First-principles data

the surface reaction Pt(CH2)(CH3)(a) → Pt(CH3)(a) + CH2(a) over Si-terminated PtSi(011) (axes b < a < c) was studied in harmonic transition-state theory on r²SCAN+rVV10//rev-vdW-DF2 (remark: the same calculation in rev-vdW-DF2 missed its lab check on barriers), where its log10(k_1/s⁻¹), forward step, T = 200 °C equals 8.3, its log10(k_1/s⁻¹), forward step, T = 300 °C equals 9.1, its log10(k_1/s⁻¹), forward step, T = 400 °C equals 9.7 and its log10 of the reverse rate coefficient in s⁻¹ per surface site at 300 °C, for unit coverages of the reacting species equals 9.2.
Within harmonic transition-state theory on RPBE//rev-vdW-DF2, the reaction MoH2(EtCp)2* → MoH2(cyclo[C(CH2CH2)CHCHCHCH])(EtCp)* + H* on Mo(110) (remark: it probably has a faster way to split) is found to have a log10(k_1/s⁻¹), forward step, T = 200 °C of 3.0, a log10(k_1/s⁻¹), forward step, T = 300 °C of 4.6, a log10(k_1/s⁻¹), forward step, T = 400 °C of 5.8, a log10 of the reverse rate coefficient in s⁻¹ per surface site at 300 °C, for unit coverages of the reacting species of 3.0 and a log10 of the probability of reaction per surface impingement from the gas at 300 °C of 0.0.
the reaction SiH4* → SiH3* + H* on Ru(0001) precovered with 7.9 O per nm² (1.02 nm² cell) was studied in harmonic transition-state theory on RPBE//rev-vdW-DF2 (remark: it may split as it lands), where its log10(k_1/s⁻¹), forward step, T = 200 °C equals 13.0, its log10(k_1/s⁻¹), forward step, T = 300 °C equals 13.0 and its log10(k_1/s⁻¹), forward step, T = 400 °C equals 13.0.
Within harmonic transition-state theory on optB88-vdW//rev-vdW-DF2, the decomposition CH3OH* → CH3O* + H* over MnP-structured RhSi (011), Si termination, axes b < a < c (remark: the same calculation in rev-vdW-DF2 missed its lab check on barriers) is found to have a log10(k_1/s⁻¹), forward step, T = 200 °C of 11.0, a log10(k_1/s⁻¹), forward step, T = 300 °C of 11.3, a log10(k_1/s⁻¹), forward step, T = 400 °C of 11.5, a log10 of the reverse rate coefficient in s⁻¹ per surface site at 300 °C, for unit coverages of the reacting species of 2.8 and a log10 of the probability of reaction per surface impingement from the gas at 300 °C of 0.0.
Within harmonic transition-state theory on rev-vdW-DF2, the reaction Co(tmeda)(C2H4)Cl* → Co(tmeda)Cl* + C2H4* on Al/Co-terminated CoAl(110) (tmeda: tetramethylethylenediamine) (remark: this method missed its lab check on barriers; a pose with a barely broken bond is lower) is found to have a log10(k_1/s⁻¹), forward step, T = 200 °C of 7.3, a log10(k_1/s⁻¹), forward step, T = 300 °C of 8.5 and a log10(k_1/s⁻¹), forward step, T = 400 °C of 9.3.
the dissociation of adsorbed POF3 into adsorbed PF2O and F on Rh(211) was studied in harmonic transition-state theory on optB88-vdW//rev-vdW-DF2 (remark: the same calculation in rev-vdW-DF2 missed its lab check on barriers), where its log10(k_1/s⁻¹), forward step, T = 200 °C equals 11.3, its log10(k_1/s⁻¹), forward step, T = 300 °C equals 11.6, its log10(k_1/s⁻¹), forward step, T = 400 °C equals 11.8, its log10 of the reverse rate coefficient in s⁻¹ per surface site at 300 °C, for unit coverages of the reacting species equals 2.0 and its log10 of the probability of reaction per surface impingement from the gas at 300 °C equals 0.0.
Within harmonic transition-state theory on rev-vdW-DF2, the reaction Si2* → 2 Si* on Si-terminated tetragonal MoSi2(112) (remark: this method missed its lab check on barriers; the surface itself rearranges; the saddle has no imaginary mode on a rigid slab) is found to have a log10(k_1/s⁻¹), forward step, T = 200 °C of 10.7, a log10(k_1/s⁻¹), forward step, T = 300 °C of 11.1 and a log10(k_1/s⁻¹), forward step, T = 400 °C of 11.4.
Within harmonic transition-state theory on RPBE//rev-vdW-DF2, the reaction TiCl4* + Si* → TiCl3* + SiCl* on Si-terminated C54-TiSi2(111) precovered with 8.8 Si per nm² (1.36 nm² cell) (remark: the barrier may be too low, as DFT didn't follow the whole path; DFT didn't follow the whole path; may be too fast, as any rise to the separated fragments isn't counted) is found to have a 200 °C forward rate constant per site at unit coverages, log10(k/s⁻¹) of 7.5, a 300 °C forward rate constant per site at unit coverages, log10(k/s⁻¹) of 8.3 and a 400 °C forward rate constant per site at unit coverages, log10(k/s⁻¹) of 8.9.
Within harmonic transition-state theory on r²SCAN+rVV10//rev-vdW-DF2, the reaction Al(C2H5)3* → Al(C2H5)2* + C2H5* on Al/Ni-terminated NiAl(110) precovered with 6.4 Cl per nm² (slab area 0.94 × 10⁻¹⁴ cm² per cell) (remark: the same calculation in rev-vdW-DF2 missed its lab check on clean surfaces' barriers; the layer rearranges into a higher form than its reference, and a lower one may exist; it may split as it lands; the search may have missed a lower arrangement of the layer; may be too fast, as any rise to the separated fragments isn't counted) is found to have a log10(k_1/s⁻¹), forward step, T = 200 °C of 10.8, a log10(k_1/s⁻¹), forward step, T = 300 °C of 10.9 and a log10(k_1/s⁻¹), forward step, T = 400 °C of 11.0.
the dissociation of adsorbed CH2CHCH2 into adsorbed CH2CCH2 and H on Cu(111) was studied in harmonic transition-state theory on optB88-vdW//rev-vdW-DF2 (remark: the same calculation in rev-vdW-DF2 missed its lab check on barriers), where its log10(k_1/s⁻¹), forward step, T = 200 °C equals -2.9, its log10(k_1/s⁻¹), forward step, T = 300 °C equals -0.1, its log10(k_1/s⁻¹), forward step, T = 400 °C equals 1.9 and its log10 of the reverse rate coefficient in s⁻¹ per surface site at 300 °C, for unit coverages of the reacting species equals 8.0.
the reaction AlCl3* + CuCl* → AlCl4* + Cu* on Al-terminated θ-CuAl2(001) was studied in harmonic transition-state theory on RPBE//rev-vdW-DF2 (remark: the surface itself rearranges), where its 200 °C forward rate constant per site at unit coverages, log10(k/s⁻¹) equals 4.0, its 300 °C forward rate constant per site at unit coverages, log10(k/s⁻¹) equals 5.5, its 400 °C forward rate constant per site at unit coverages, log10(k/s⁻¹) equals 6.5 and its log10 of the reverse rate coefficient in s⁻¹ per surface site at 300 °C, for unit coverages of the reacting species equals 8.5.
the transformation of surface-bound Ta(NH)F2 into surface-bound Ta(HF)NF on the nitrogen-terminated (10-11) face of epsilon-TaN was studied in harmonic transition-state theory on optB88-vdW//rev-vdW-DF2 (remark: the same calculation in rev-vdW-DF2 missed its lab check on barriers), where its log10(k_1/s⁻¹), forward step, T = 200 °C equals -9.3, its log10(k_1/s⁻¹), forward step, T = 300 °C equals -5.2, its log10(k_1/s⁻¹), forward step, T = 400 °C equals -2.3 and its base-10 logarithm of the reverse reaction rate constant in s⁻¹ at 300 °C equals 9.9.
the transfer of one hydrogen atom from adsorbed MoO2(NH3)Cl2 to the Mo/N-terminated β-Mo2N(001) surface to leave adsorbed MoO2(NH2)Cl2 was studied in harmonic transition-state theory on rev-vdW-DF2 (remark: this method missed its lab check on barriers; only an estimate, as no saddle converged), where its log10(k_1/s⁻¹), forward step, T = 200 °C equals -6.9, its log10(k_1/s⁻¹), forward step, T = 300 °C equals -3.5, its log10(k_1/s⁻¹), forward step, T = 400 °C equals -1.0 and its log10 of the reverse rate coefficient in s⁻¹ per surface site at 300 °C, for unit coverages of the reacting species equals -1.9.
Within harmonic transition-state theory on RPBE//rev-vdW-DF2, the dissociation of adsorbed SiCl3CH3 into adsorbed SiCl2CH3 and Cl on Ni(111) (remark: the reactant is unbound in this method, so this means little) is found to have a log10(k_1/s⁻¹), forward step, T = 200 °C of 2.4, a log10(k_1/s⁻¹), forward step, T = 300 °C of 4.2 and a log10(k_1/s⁻¹), forward step, T = 400 °C of 5.4.
Within harmonic transition-state theory on r²SCAN+rVV10//rev-vdW-DF2, H loss from cyclo[CH2CH2CH2CH2CHCH]* to the surface, giving cyclo[CH2CH2CH2CHCHCH]* + H*, on W(110) (remark: the same calculation in rev-vdW-DF2 missed its lab check on barriers) is found to have a log10(k_1/s⁻¹), forward step, T = 200 °C of 11.2, a log10(k_1/s⁻¹), forward step, T = 300 °C of 11.5, a log10(k_1/s⁻¹), forward step, T = 400 °C of 11.8, a log10 of the reverse rate coefficient in s⁻¹ per surface site at 300 °C, for unit coverages of the reacting species of 5.1 and a log10 of the probability of reaction per surface impingement from the gas at 300 °C of 0.0.
the surface reaction CH3NC(CH3)(O)NCH3* + O* ⟶ CH3NC(CH3)(O)NCH2* + OH* on the Co(0001) slab was studied in harmonic transition-state theory on r²SCAN+rVV10//rev-vdW-DF2 (remark: the same calculation in rev-vdW-DF2 missed its lab check on barriers), where its 200 °C forward rate constant per site at unit coverages, log10(k/s⁻¹) equals 2.5, its 300 °C forward rate constant per site at unit coverages, log10(k/s⁻¹) equals 4.4, its 400 °C forward rate constant per site at unit coverages, log10(k/s⁻¹) equals 5.7 and its log10 of the reverse rate coefficient in s⁻¹ per surface site at 300 °C, for unit coverages of the reacting species equals 2.1.